DFT results

With PBEsol, we obtain for ReIn6Se7 (P1, No. 1) (far configuration) a computed gap between filled and empty levels of 0.000 eV.
With r2SCAN, we obtain for Ti2Se3 (P21/m) (remark: doubtful: the average over energy may be far from the value at the Fermi level itself, and can even change the other way) a density of states within about 0.4 eV of the Fermi level of 0.627 states/eV per atom.
Calculations on a (110) slab of ZrSrO3 (C2/c, No. 15) (11.1 Å thin film) with r2SCAN+D3(BJ) yield an electron affinity of 2.1 eV.
Calculations on BiSc2S (C2/m, No. 12) with PET-MAD-S 1.6 (machine-learned potential) yield a bulk modulus of 78 GPa.
Calculations on a (010) slab of MnSbSe2Br (Pnma, No. 62) (7.9 Å thin film) with HSE06 (remark: not the ground state) yield a net magnetic moment of 1.0 μB/atom.
With PBEsol, we obtain for GaZn2CuSr (Imm2, No. 44) a bulk modulus of 64 GPa.
With BLYP, we obtain for neutral V_Si (next to 4 Ge) in SnSi4CGe4 (I-4m2, No. 119) (50-atom host supercell) a density of states within about 0.4 eV of the Fermi level of 0.141 states/eV per atom.
Calculations on a (100) slab of AlInCu2S4 (I-42m, No. 121) (5.4 Å thin film) with r2SCAN yield a computed band gap of 1.5 eV.